Simulation summary

1. W(110) surface covered by half a monolayer of oxygen on triply coordinated sites in a (2×1) pattern, reaction C4H9S* → C4H8 + S* + H* at a full inhibitor layer of butanethiol (bound by BuSH → C4H9S* + ½ H2; 5.3 per nm²), surface cell area 1.70 nm²: r2SCAN+rVV10 d_TS(H–O) of the bond formed in the reaction 1.33 Å, d_TS(S–C) of the bond cleaved in the reaction 2.58 Å, d_TS(C–H) of the bond cleaved in the reaction 1.29 Å, lower bound on the imaginary frequency along the reaction coordinate at the transition state 1274 cm-1
2. clean TiN(100), reaction Mo(CO)6 → Mo(CO)5* + CO* at a full inhibitor layer of methanesulfonic acid (bound by MeSO3H → CH3SO3* + ½ H2; 5.6 per nm²), less one molecule per cell,, surface cell area 1.78 nm²: rev-vdW-DF2//r2SCAN+rVV10 (remark: not checked against measurements; a surface atom is drawn up, over an unknown barrier; from a constrained structure, not a true saddle; its electronic state is in doubt) energy of the transition state with respect to the separated reactants 3.90 eV, activation barrier from the adsorbed state 4.57 eV, TS energy on the inhibited surface relative to that on the uninhibited surface, each at its best site 4.47 eV
3. product state of O-H* + CoCp2 → O-Co(C₅H₅)* + CpH on a-SiO₂ at 4.1 OH nm⁻², reaction Co(C5H5)* + H2 → CoH* + CpH, in-plane cell area 1.45 nm², pressure of the gas 10 Pa: transition-state theory on HSE06-D3(BJ)//r2SCAN+rVV10 (remark: not checked against measurements; one patch of a glass that a learned potential made; the precursor's own reaction is doubtful; the slab has a lower form) Arrhenius activation energy of the gaseous product's desorption step, 250 °C 1.14 eV, common logarithm of k_des in s⁻¹ for the volatile product at 250 °C 7.6
4. amorphous HfO2 with 6.7 OH per nm², trichloro(cyclopentadienyl)hafnium adsorbed on a full inhibitor layer of aniline (bound by aniline + OH* → C6H6N* + H2O; 4.2 per nm²), 1.19 nm² cell: transition-state theory on optB88-vdW//r2SCAN+rVV10 (remark: not checked against measurements; one patch of a glass that a learned potential made; with estimated vibrations) lg(k_des/s⁻¹), molecular desorption, T = 150 °C 10.1, lg(k_des/s⁻¹), molecular desorption, T = 250 °C 11.6, lg(k_des/s⁻¹), molecular desorption, T = 350 °C 12.6
5. clean (111) surface of copper, reaction C4H7O2* + H2 → nPrCOOH + H* at a full inhibitor layer of butanoic acid (bound by nPrCOOH → C4H7O2* + ½ H2; 6.1 per nm²), in-plane cell area 1.48 nm², pressure of the gas 10 Pa: transition-state theory on r2SCAN+rVV10 (remark: this method missed its lab check on layers' densities and losses) log10(r_net / s⁻¹) per site at 150 °C, competing reactions neglected -4.4, log10(r_net / s⁻¹) per site at 250 °C, competing reactions neglected -3.0, log10(r_net / s⁻¹) per site at 350 °C, competing reactions neglected -2.1, log10(r_net / s⁻¹) per site at 450 °C, competing reactions neglected -1.4
6. bare Ru(0001), bis(cyclopentadienyl)dimethylhafnium adsorbed on a full inhibitor layer of trimethoxy(propyl)silane (bound by Si(nPr)(OMe)3 → SiC6H15O3* + ½ H2; 1.9 per nm²), 1.57 nm² cell, gas at 10 Pa: transition-state theory on optB88-vdW//r2SCAN+rVV10 (remark: not checked against measurements; with estimated vibrations) log10 of the equilibrium fractional coverage by the intact molecule at 250 °C, ignoring reactions -6.7